formula	symmetry	system	theory	result
TiAlN2	I41/amd	Sb on Ti's site, an ordered alloy	r²SCAN	q_Bader(Sb) 2.63 e; magnetic moment on the Sb atom 0.01 μB; relaxation volume 6.6 Å^3; d_min(Sb-N) 2.05 angstrom
NbSi2 (niobium disilicide)	#180	vacancy-mediated migration of Sb, replacing silicon, with a silicon-site vacancy as its partner	r²SCAN	QTAIM (Bader) net atomic charge of Sb at the saddle point -0.41 e; m_Sb at the TS 0 μB; saddle-point relaxation volume 10.4 Å^3; nearest antimony-niobium distance at the transition state 2.67 angstrom; nearest antimony-silicon distance at the transition state 2.69 angstrom